According to ωB97X-D3(BJ), the gas-phase protolysis NiH(tmeda)Cl + H2 → NiH2(tmeda) + HCl (tmeda: tetramethylethylenediamine) has a Ni-H bond length in the first product (bond formed by the reaction) of 1.46 Å, a Mayer bond order of the first product's new nickel–hydrogen bond of 0.97, a Hirshfeld atomic charge of nickel in product 1 of -0.15 e, a length of the new hydrogen–chlorine bond in the second reaction product of 1.28 Å and a H-Cl Mayer BO (bond formed, product 2) of 0.99.
At the HSE06 on r²SCAN geometries level, an In atom (bonded to 4 O; to 5 O without the defect; 2.48 Å from the defect) at an O vacancy (charge +2; the missing O was bonded to 1 In and 3 Zn; nearest metals Zn at 2.3 Å, Zn at 2.3 Å, Zn at 2.5 Å, In at 2.5 Å and Zn at 3.1 Å) in amorphous In-Zn mixed oxide with a molar In-to-Zn ratio of 1:3 (remark: such values missed their lab check, which had only other elements; a learned potential made the glass; includes a lasting rearrangement of the glass) shows a nuclear quadrupole interaction constant C_Q(¹¹⁵In) of 465 MHz.
According to DFT-PBEsol, HfO2 [Pca21] (polar orthorhombic structure, axes b < c < a, in shear on (001) along [010], other stresses relaxed) has a Cauchy shear stress τ under 1.4% shear deformation of 1.31 GPa, a Cauchy shear stress τ under 3.5% shear deformation of 3.25 GPa, a Cauchy shear stress τ under 7% shear deformation of 6.32 GPa, a Cauchy shear stress τ under 8.8% shear deformation of 7.72 GPa, a Cauchy shear stress τ under 10.5% shear deformation of 8.81 GPa and a Cauchy shear stress τ under 10.9% shear deformation of 8.97 GPa.
At the r²SCAN+rVV10 level, the reaction F* + SiF3* → SiF4 (ligand's removal by a reducing agent's fragment; following SiF4 → SiF3* + F*; the grafted Si is bonded to three W of the surface) on clean (110) surface of W (1.13 nm² surface cell) (remark: not checked against measurements; a higher saddle may lie on the way; the saddle covers only part of the step) shows an overall kinetic barrier for reaction and desorption (largest cumulative climb between any state and a later one) of 1.34 eV.